DFT results

Crystal  Symmetry  Case  Method  Remark  Band gap at the r2SCAN maximum stress [eV]
InAs  F-43m  in uniaxial strain normal to (100), lateral lattice held  HSE06 on r²SCAN geometries  on a coarse k-mesh that may miss the band edges  0.00
TiO2  I41/amd  anatase structure, in tension along [110], other stresses relaxed  r2SCAN meta-GGA  past the first instability in r2SCAN; on a coarse k-mesh that may miss the band edges  1.04